Calculations on In2Au3P5 in R3m, No. 160 with MACE-MPA-0 (machine-learned potential) yield a lowest optical phonon at the zone centre (negative if imaginary) of 17.81 cm⁻¹.
With PET-OMAD-S (machine-learned potential), we obtain for LaY3Sb2Se2 in Pm, No. 6 a lowest optical phonon at the zone centre (negative if imaginary) of 56.76 cm⁻¹.
With r2SCAN+rVV10, we obtain for Zr2S3Se in Pm a lowest optical phonon at the zone centre (negative if imaginary) of 69.18 cm⁻¹.
With HSE06, we obtain for Cu3Au-type Pt3In (uniaxial [001] strain of +2.4%) a lowest optical phonon at the zone centre (negative if imaginary) of 98.99 cm⁻¹.
Calculations on Ga2Al2BAs5 in R3m, No. 160 (+0.5% (10-10) biaxial strain) with PBEsol yield a lowest optical phonon at the zone centre (negative if imaginary) of 43.95 cm⁻¹.
With MACE-MPA-0 (machine-learned potential), we obtain for TiWCoCu in Pmmm, No. 47 a lowest optical phonon at the zone centre (negative if imaginary) of 81.42 cm⁻¹.
With PBEsol, we obtain for CsLiGa2S4 in I-4 a lowest optical phonon at the zone centre (negative if imaginary) of 18.32 cm⁻¹, a mean electronic relative permittivity of 5.082, a long-wavelength refractive index (mean over directions) of 2.254 and a birefringence (extraordinary less ordinary index) of -0.061.
Calculations on ZnMoO4 in P2/c with LC-ωPBE yield a lowest optical phonon at the zone centre (negative if imaginary) of 85.91 cm⁻¹.
With r2SCAN, we obtain for kotulskite (palladium monotelluride) in P63/mmc, No. 194 (uniaxial [1-100] strain of -1.2%) a lowest optical phonon at the zone centre (negative if imaginary) of 71.80 cm⁻¹.
With PBEsol, we obtain for Cu3PS4 in P-43m a lowest optical phonon at the zone centre (negative if imaginary) of 74.38 cm⁻¹.
With PBEsol, we obtain for lithium hexafluorohafnate in P-31m, No. 162 a lowest optical phonon at the zone centre (negative if imaginary) of 157.3 cm⁻¹, a mean lattice thermal conductivity at 300 K of 3.009 W/(m K), a lattice thermal conductivity across the c axis at 300 K of 2.724 W/(m K) and a mean lattice thermal conductivity at 300 K with a single isotope of each element of 3.013 W/(m K).
With r2SCAN, we obtain for In3Ga2AlAs6 in P-4m2, No. 115 a lowest optical phonon at the zone centre (negative if imaginary) of 44.74 cm⁻¹, a mean lattice thermal conductivity at 300 K of 18.46 W/(m K), a lattice thermal conductivity across the c axis at 300 K of 20.85 W/(m K), a lattice thermal conductivity along the c axis at 300 K of 13.66 W/(m K) and a mean lattice thermal conductivity at 300 K with a single isotope of each element of 18.53 W/(m K).